First-principles data

## surface reaction CHCNCH_ads → CHNCC_ads + H_ads on CoAl(110), Al/Co termination
rev-vdW-DF2 results
C-H distance in the transition state (breaking bond): 1.60 Å
magnitude of the transition state's imaginary frequency (rigid slab): 831 cm-1
net Bader charge on the adsorbate in the transition state: -1.30 e
zero-point correction to the forward barrier: -0.14 eV

## amorphous In-Zn mixed oxide with a molar In-to-Zn ratio of 1:3, O atom (bonded to 1 In and 3 Zn; 3.08 Å from the defect) at an O vacancy holding one H (charge +1; as H on metal; the missing O was bonded to 2 In and 2 Zn; nearest metals Zn at 1.8 Å, In at 2.2 Å, In at 2.4 Å, Zn at 2.6 Å and Zn at 3.0 Å)
HSE06 on r2SCAN geometries results
remark: such values missed their lab check; a learned potential made the glass
quadrupole coupling C_Q of ¹⁷O: 2.64 MHz

## wurtzite AlN with Mg on 25% of the cation sites and Hf on 25% of the cation sites, with the dopants confined to every second basal plane, stress-free, Al24Mg12Hf12N48 cell, single domain
r2SCAN+rVV10 results
clamped-ion piezoelectric constant e33: -0.50 C/m²
internal-strain part of the piezoelectric constant e33: 2.59 C/m²
clamped-ion elastic constant C33: 366 GPa

## SiN:H (Si-rich, amorphous, H content 13 at.%, model Si₅₂N₅₆H₁₆), reaction Si-H + HF → Si-F + H2 of one molecule with one Si-H bond, at one 1.48 Å bond picked as typical, with the attacked Si bonded to 1 H, 2 N and 1 Si, and the leaving H to 1 Si, before the molecule comes
r2SCAN+rVV10 results
remark: the glass is a bond-switching model
Bader charge of the attacked Si: 1.90 e
Bader charge of the leaving H: -0.66 e

## the aqueous conversion of [Ce(NH2OH)(H2O)7]³⁺ (dodecahedral, doublet, ligand bound by 1 O on N, protonated at amine N) to [Ce(NH2OH)(H2O)6]³⁺ (capped trigonal prismatic, doublet, ligand bound by 1 O on N, protonated at amine N), balanced by liquid water; ligand, in any protonation state: hydroxylamine
ωB97M-V/SMD//B3LYP-D4 with no outer waters results
remark: not checked against measurements
standard Gibbs energy change at 25 °C: 4.2 kJ/mol

## cubic RhAl [Pm3̄m], random distribution of interstitial nitrogen, 2.8 defects per 100 lattice sites
PBEsol results
density: 8.08 g/cm³
volume change from the perfect crystal with as many sites (uncertain by 0.5 points or more): 2.4 %

## alpha-quartz SiO₂, Tc_Si, charge +2, spin 1/2, about C2 symmetry, nucleus: Si with 4 O at 1.58 to 1.74 Å, 3.28 Å from the atom with the most spin, mean of 2 alike
DD-PBE0 on HSE06 geometries results
remark: the isotropic part lacks core polarization
isotropic ²⁹Si hyperfine coupling a: -2.20 MHz
axial ²⁹Si hyperfine coupling b (A∥ = a + 2b): -0.84 MHz

## nitrogen incorporated in place of oxygen in an amorphous oxide of In, Ga and Zn in the atomic ratio 4:1:1, oxygen position formerly bound to one gallium (2.07 Å) and three indium atoms (2.18, 2.19, 2.20 Å)
HSE06 (relaxed in HSE06) results
remark: a learned potential made the glass; not checked against measurements, and a related check on crystals missed; the RPA puts such levels lower in energy; one site in one model
transition level below conduction band (+1/-1): 0.50 eV

## 4H-SiC(0001), with one OH on each top Si atom, etch step (*C)3Si(OH) + HF(g) + H2O(g) → (*C)3SiF + H2O(g) + H2O(g) (HF replacing OH, with H2O as the proton's relay), 0.98 nm² cell
r2SCAN+rVV10 results
remark: on the hexagonally stacked one of this polytype's two terraces
highest occupied level of the slab (before the step, relative to vacuum): -5.79 eV
lowest unoccupied level of the slab (before the step, relative to vacuum): -3.01 eV
highest occupied level of the slab (after the step, with any gaseous product gone, relative to vacuum): -5.90 eV
lowest unoccupied level of the slab (after the step, with any gaseous product gone, relative to vacuum): -3.13 eV

## surface reaction CH₂CO_ads → CH₂_ads + CO_ads over Mo(321)
r2SCAN+rVV10//rev-vdW-DF2 results
remark: not checked against measurements
reaction energy (each species adsorbed separately): -0.08 eV

## AlH3(N(CH3)3) adsorbed on Al/Ir-terminated IrAl(110)
detailed balance with unit sticking on RPBE//rev-vdW-DF2 results
remark: the same calculation in rev-vdW-DF2 missed its lab check on binding energies
log10 of the desorption rate constant in s⁻¹ (200 °C): -11.4
log10 of the desorption rate constant in s⁻¹ (300 °C): -6.5
log10 of the desorption rate constant in s⁻¹ (400 °C): -3.1

## H interstitial in amorphous In-Ga-O (In:Ga = 1:5), averaged across samples
HSE06 + transition-state theory with r2SCAN prefactors results
remark: a learned potential made the glass; the activation energy is too high, to judge by measurements
log10 of the defect's diffusivity in cm²/s (charge +1, at 100 °C): -19.8
log10 of the defect's diffusivity in cm²/s (charge +1, at 200 °C): -15.8
log10 of the defect's diffusivity in cm²/s (charge +1, at 300 °C): -13.3
log10 of the defect's diffusivity in cm²/s (charge +1, at 400 °C): -11.5

## amorphous In-Ga-Zn-O (In:Ga:Zn = 1:3:2), O atom (bonded to 2 Ga and 1 Zn at 1.80 to 2.18 Å), quenched, defect-free, sample ID 4
r2SCAN with semicore states results
remark: such values missed their lab check; a learned potential made the glass
quadrupole coupling C_Q of ¹⁷O: 3.50 MHz

## (001) facet of SnF₄, reaction Sn* + 4 F* + 4 Al(CH3)3(g) → Sn vacancy + Sn(CH3)4(g) + 4 AlF(CH3)2(g) at a top Sn atom (originally bonded to 6 F), 1.65 nm² supercell
rev-vdW-DF2//r2SCAN+rVV10 results
remark: r2SCAN+rVV10 missed its lab check on which materials etch
overall reaction energy per atom removed: -2.11 eV

## clean (0001) surface of ruthenium, surface Ru atom (bonded to 9 Ru, and to As of the adsorbate; 0.1 Å above the adsorbate-free surface's top heavy atom) beside intact adsorbed AsH3, surface coverage 0.99 nm⁻²
r2SCAN on r2SCAN+rVV10 geometries results
remark: at best metastable, as a reacted form is lower
Bader charge of Ru (ground state): -0.11 e
Bader charge of Ru (with the core hole, counting its charge): -0.38 e

## clean NiAl(110) slab, O atom (bonded to C, and to Al of the surface) of intact adsorbed acetic acid, surface coverage 1.08 nm⁻²
RPBE ΔSCF on r2SCAN+rVV10 geometries results
remark: not checked against measurements; at best metastable, as a reacted form is lower
core-level O 1s binding-energy shift (relative to O bonded to C in gaseous AcOH, after adding the adsorbate-free surface's work function): -0.87 eV

## bare rutile-phase SnO₂(110) slab, reaction Sn* + 4 Hhfac(g) → Sn vacancy holding 4 H + Sn(hfac)4(g) at a top Sn atom (originally bonded to 5 O), 1.29 nm² supercell
HSE06-D3(BJ)//r2SCAN+rVV10 results
remark: r2SCAN+rVV10 missed its lab check on which materials etch; sensitive to the slab's thickness
overall reaction energy per atom removed: -1.33 eV

## Chevrel-phase Mo₃S₄, structure optimized with r2SCAN
LAK + Boltzmann transport with a constant mean free path results
remark: the same calculation in r2SCAN missed its lab check; the mean Hall coefficient's sign depends on the scattering that is assumed
ordinary weak-field Hall coefficient at 295 K (negative if electron-like) (field along a): -4.02 ×10⁻¹⁰ m³/C
ordinary weak-field Hall coefficient at 295 K (negative if electron-like) (field along c): 2.68 ×10⁻¹⁰ m³/C
ordinary weak-field Hall coefficient at 295 K (negative if electron-like) (averaged over directions): -1.79 ×10⁻¹⁰ m³/C

## the reaction CH2C(C)CCH* → CH2CC* + CHC* on Ru/Si-terminated CsCl-type RuSi(110)
harmonic transition-state theory on RPBE//rev-vdW-DF2 results
log10 of the forward rate constant in s⁻¹ (200 °C): 1.1
log10 of the forward rate constant in s⁻¹ (300 °C): 3.4
log10 of the forward rate constant in s⁻¹ (400 °C): 5.0
log10 of the backward rate constant in s⁻¹ (300 °C, per site at unit coverages): 1.3

## bare Mo(110) vs. methylated amorphous SiO₂ standing in for SiOCH, σ(Si-CH₃) = 2.8 nm⁻², σ(OH) = 1.4 nm⁻², initial uptake of MoCl5 after the inhibitor (dimethylamino)trimethylsilane (100 Pa; a layer with a one-molecule gap in each cell wherever it stays, which leaves SiOCH with none), precursor supplied at 10 Pa
transition-state theory on optB88-vdW//r2SCAN+rVV10 (no better than guessing on published processes) results
remark: r2SCAN+rVV10 missed its lab check on sticking probabilities; first steps on ideal surfaces, not a film's selectivity; one patch of a glass that a learned potential made; the slab may have a lower form; this approach missed its lab check on selectivity; uptake on Mo(110) may be too high
log10 of the uptake rate on Mo(110) over that on SiOCH (250 °C): 2.3
log10 of the uptake rate on Mo(110) over that on SiOCH (400 °C): 2.9
log10 of the uptake rate on Mo(110) over that on SiOCH (550 °C): 3.2

## YF(OH)(H₂O)₆⁺ (aq), dodecahedral geometry, singlet state
B3LYP-D4/C-PCM with no outer waters results
bond length from Y to F: 2.128 Å
bond length from Y to hydroxide: 2.185 Å
shortest bond length from Y to water: 2.462 Å
longest bond length from Y to water: 2.530 Å

## c-BN, V_N, charge 0, spin 1/2, about D2d symmetry, nucleus: B with 4 N at 1.56 Å, 2.48 Å from the atom with the most spin, mean of 4 alike
r2SCAN on HSE06 geometries results
quadrupole coupling eQVzz/h of ¹¹B: 0.01 MHz
net spin on the atom (in its Voronoi cell): 0.006 electrons

## magnesium- and zirconium-codoped wurtzite GaN, with 25% and 25% of cation sites occupied, respectively, stress-free, Ga₂₄Mg₁₂Zr₁₂N₄₈ SQS supercell, one configuration
PBEsol results
remark: not checked against measurements
static permittivity perpendicular to c (at fixed strain): 11.68
static permittivity along c (at fixed strain): 16.78

## amorphous In-Ga-Zn oxide (In:Ga:Zn = 2:1:1), In atom (with a share of the trapped electrons; neighbours O at 2.09, 2.31, 2.34, 2.48 and 2.59 Å; nearest metal In at 3.18 Å; 1.75 Å from the defect) at an O vacancy (charge 0; the missing O was bonded to 2 In and 1 Ga; nearest metals In at 1.6 Å, In at 1.8 Å, In at 2.7 Å, Ga at 2.8 Å and Ga at 3.4 Å)
LAK ΔSCF on r2SCAN geometries results
remark: not checked against measurements; a learned potential made the glass
core-level In 3d binding-energy shift (relative to its element's mean in the defect-free film): -0.01 eV

## rutile GeO₂, F_O–V_O pair, ground-state structure at each charge state q
HSE06 results
remark: the pair may not be bound; not checked against measurements
relaxation volume (charge +3, Fermi level at the valence band top): 6.6 Å³
relaxation volume (charge +3, Fermi level at the conduction band bottom): 31.9 Å³
slope of the formation energy with tensile biaxial strain in the (001) plane (charge +3, Fermi level at the valence band top): -128 meV/%
slope of the formation energy with tensile strain under uniaxial stress along [100] (charge +3, Fermi level at the valence band top, minimum over orientations): -39 meV/%
slope of the formation energy with tensile strain under uniaxial stress along [100] (charge +3, Fermi level at the valence band top, maximum over orientations): -31 meV/%

## RuCpEt(CO)2 adsorbed on bare W(110), molecular adsorption, coverage 0.88 nm⁻²
r2SCAN+rVV10 results
shortest bond from adsorbate Ru to surface W: 2.77 Å
shortest bond from adsorbate C to surface W: 2.05 Å
shortest bond from adsorbate O to surface W: 2.15 Å
shortest bond from adsorbate H to surface W: 1.92 Å
largest change in Ru-C bond length on adsorption: 0.278 Å
largest change in C-O bond length on adsorption: 0.212 Å

## monoclinic HfO₂ [P2₁/c], Ir_Hf, total magnetic moment 1 μB for q = -4 and 0 μB for q = -5, metastable configuration at q = -5
DD-r2SCAN results
remark: one charge is never the lowest (negative U); an unsure charge correction
transition level above valence band (-4/-5): 5.80 eV
transition level below conduction band (-4/-5): 0.78 eV

## Ti(CH3)2 adsorbed on Si-terminated C49-TiSi2(021) (axes a < c < b)
rev-vdW-DF2 results
remark: this method missed its lab check; a bond is so stretched that an adsorbate may be little more than its pieces
formation energy (against Ti(s), CH4(g) and H2(g)): 0.03 eV

## HCOOH/α-Al₂O₃(0001) (clean surface), molecular adsorption, coverage 0.73 nm⁻²
HSE06-D3//r2SCAN+rVV10 results
remark: at best metastable, as a reacted form is lower in r2SCAN+rVV10
adsorption energy (negative if bound): -1.53 eV

## dissociation of adsorbed CH₂NCH into adsorbed CH₂N and CH on the Si-terminated (112) surface of tetragonal MoSi₂
harmonic transition-state theory on rev-vdW-DF2 results
remark: this method missed its lab check on barriers; the surface itself rearranges
log10 of the forward rate constant in s⁻¹ (200 °C): -1.7
log10 of the forward rate constant in s⁻¹ (300 °C): 0.9
log10 of the forward rate constant in s⁻¹ (400 °C): 2.8
log10 of the backward rate constant in s⁻¹ (300 °C, per site at unit coverages): -4.5

## InGaZnO₄ with an amorphous structure, O atom (neighbours Ga at 1.88 Å (which has 5 O), Zn at 2.10 Å (5 O), In at 2.14 Å (5 O), In at 2.35 Å (5 O); 2.62 Å from the defect) at an O vacancy (charge 0; the missing O was bonded to 3 In and 1 Zn; nearest metals Zn at 1.6 Å, In at 2.0 Å, In at 2.3 Å, In at 2.5 Å and Zn at 3.0 Å), 1 eV smearing, energy calibration from the experimental ZnO peak position
r2SCAN with a full core hole results
remark: such values missed their lab check; a learned potential made the glass
onset of the O K-edge absorption (where the cross-section reaches 0.25 Mb): 531.33 eV
centroid of the O K-edge absorption (over 528 to 548 eV): 538.61 eV
peak energy of the O K-edge absorption (1st of 3 peaks): 534.6 eV
peak energy of the O K-edge absorption (2nd of 3 peaks): 540.4 eV
peak energy of the O K-edge absorption (3rd of 3 peaks): 545.1 eV

## boron-doped wurtzite AlN (25% of cation sites), unstressed single-domain crystal, disorder represented by a single Al₃₆B₁₂N₄₈ quasirandom cell
r2SCAN+rVV10 results
remark: this method missed its lab check
piezoelectric constant d33: 3.7 pm/V
piezoelectric constant d31: -1.9 pm/V
piezoelectric constant d15: -1.0 pm/V
piezoelectric constant d33,f of a clamped film (along c): 2.58 pm/V